First-principles data

hexagonal AlNTi₂ (space group #194), bound Cl–vacancy pair, with the vacancy on the N site,, Cl adjacent to 6 Ti; PBEsol on rescaled r²SCAN geometries (remark: not checked against measurements); binding energy of interstitial Cl to the vacancy (positive if they attract, without zero-point energy) 2.54 eV; binding energy of interstitial Cl to the vacancy (positive if they attract, with zero-point energy from r2SCAN) 2.52 eV